First-principles data

Na2LiP [P6_3/mmc, #194] by DFT (PBEsol) (remark: doubtful) → mean high-frequency relative permittivity 7.246, average κL at 300 K 2.472 W/(m·K), lattice thermal conductivity perpendicular to the c axis at 300 K 2.375 W/(m·K), κL along the c axis at 300 K 2.667 W/(m·K), average lattice thermal conductivity of the isotopically pure crystal at 300 K 2.480 W/(m·K), mean long-wavelength refractive index 2.692
KBa2AsO5 [Immm] by DFT (r2SCAN) → mean high-frequency relative permittivity 3.763, mean long-wavelength refractive index 1.940
Au2GeSiS4 [Fmm2], on the lattice of Ag2GeSiS4 by DFT (PBEsol) (remark: doubtful) → mean high-frequency relative permittivity 11.30, mean long-wavelength refractive index 3.361
Be2Cd3STe4 [Imm2, #44], at 6 GPa by DFT (PBEsol) (remark: doubtful) → mean high-frequency relative permittivity 8.400, mean long-wavelength refractive index 2.898
CdSe [R3m], on the lattice of CdS by DFT (PBEsol) (remark: doubtful) → mean high-frequency relative permittivity 7.617, mean long-wavelength refractive index 2.760; vs lab value: unstrained CdSe (P63mc): electronic permittivity = 6.2, refractive index = 2.4 (at 4300 nm)
Mg4SeTe3 [I-42m, #121], +1.6% biaxial strain in the (001) plane, other dimensions held by r²SCAN+D4 → mean high-frequency relative permittivity 4.816, mean long-wavelength refractive index 2.195, refractive index difference ne − no -0.003
orthorhombic barium disilicide [Pnma, #62], +1% uniaxial strain along [001] by DFT (PBEsol) (remark: doubtful) → mean high-frequency relative permittivity 13.93, mean long-wavelength refractive index 3.732
CuAl2Se3Br [Cm, #8] by DFT (PBEsol) (remark: doubtful) → mean high-frequency relative permittivity 6.279, mean long-wavelength refractive index 2.506
AlGa3S2Te4 [P1, #1] by DFT (r2SCAN) → mean high-frequency relative permittivity 7.224, mean long-wavelength refractive index 2.688
CsLiGeF6 [P312, #149], on the lattice of RbLiGeF6 by AK13 → mean high-frequency relative permittivity 1.891, mean long-wavelength refractive index 1.375, refractive index difference ne − no 0.012
Cu4Zn2Si2Se7S [Pm, #6] by DFT (PBEsol) (remark: doubtful) → mean high-frequency relative permittivity 9.360, mean long-wavelength refractive index 3.059
Ra4SrO5 [I4/m], on the lattice of Ba4SrO5 by SOGGA → mean high-frequency relative permittivity 4.534, mean long-wavelength refractive index 2.129, refractive index difference ne − no 0.026
MgCdTeS [Pm, #6] by DFT (PBEsol) (remark: doubtful) → mean high-frequency relative permittivity 6.311, mean long-wavelength refractive index 2.512
K2ThCu2S4 [C2/m, #12], +1.5% biaxial strain in the (100) plane by DFT (PBEsol) (remark: doubtful) → mean high-frequency relative permittivity 5.975, mean long-wavelength refractive index 2.444
MgCdS2 [Pm, #6] by DFT (PBEsol) → mean high-frequency relative permittivity 4.775, mean long-wavelength refractive index 2.185
CdSiP2 [I-42d] by DFT (PBEsol) (remark: doubtful) → mean high-frequency relative permittivity 11.08, mean long-wavelength refractive index 3.328; vs lab value: refractive index = 3.379 (at 632.8 nm, along c, 300 K)
Zn3AsClI2 [Pm] by DFT (LDA) (remark: doubtful) → mean high-frequency relative permittivity 6.112, mean long-wavelength refractive index 2.472
Li2LuBiTe4 [P2/m] by DFT (PBEsol) → mean high-frequency relative permittivity 12.26, mean long-wavelength refractive index 3.502
Ca2SnSe2S [Imm2, #44] by DFT (PBEsol) (remark: doubtful) → mean high-frequency relative permittivity 10.38, mean long-wavelength refractive index 3.221
MgZn3S2Se2 [Pm, #6] by DFT (r2SCAN) → mean high-frequency relative permittivity 5.387, mean long-wavelength refractive index 2.321
Al4InP4Sb [I-4, #82] by DFT (PBEsol) → mean high-frequency relative permittivity 9.716, mean long-wavelength refractive index 3.117
NaGaAsH [P3m1, #156] by DFT (PBEsol) (remark: doubtful) → mean high-frequency relative permittivity 8.646, mean long-wavelength refractive index 2.941
BaY2O4 (barium yttrium oxide) [Fd-3m, #227] by r²SCAN+D3(BJ) → mean high-frequency relative permittivity 3.657, mean long-wavelength refractive index 1.912, refractive index difference ne − no 0.000
CsK4H5 [C2/m, #12] by DFT (PBEsol) → mean high-frequency relative permittivity 2.976, mean long-wavelength refractive index 1.725
anatase titania, +3% shear strain between [001] and [100] by DFT (r2SCAN) → mean high-frequency relative permittivity 6.016, mean long-wavelength refractive index 2.453; vs lab value: unstrained TiO2 (anatase, I41/amd): electronic permittivity = 6.25 (single crystal, from square of refractive index), refractive index = 2.55 (visible)
NaBeSb [P6_3/mmc, #194] by DFT (PBEsol) → mean high-frequency relative permittivity 10.29, mean long-wavelength refractive index 3.207
SrAgPO4 [I-4, #82], on the lattice of CaAgPO4 by AM05 → mean high-frequency relative permittivity 2.809, mean long-wavelength refractive index 1.676, refractive index difference ne − no -0.020
Ag3ScCl6 [R-3, #148] by r²SCAN+D3(BJ)-ATM → mean high-frequency relative permittivity 3.984, mean long-wavelength refractive index 1.996, refractive index difference ne − no -0.022
CaAgSbO4 [I-4, #82], on the lattice of CaAgAsO4 by AM05 (remark: doubtful) → mean high-frequency relative permittivity 3.665, mean long-wavelength refractive index 1.914
Mg2CdHgSe4 [Pm, #6], +0.5% biaxial strain in the (100) plane by DFT (PBEsol) (remark: doubtful) → mean high-frequency relative permittivity 6.518, mean long-wavelength refractive index 2.553
CaSnS3 [Pnma, #62] by DFT (r2SCAN) (remark: doubtful) → mean high-frequency relative permittivity 8.189, mean long-wavelength refractive index 2.862
Ca6GeO8 [Fm-3m, #225] by DFT (r2SCAN) → mean high-frequency relative permittivity 3.373, mean long-wavelength refractive index 1.837, refractive index difference ne − no 0.000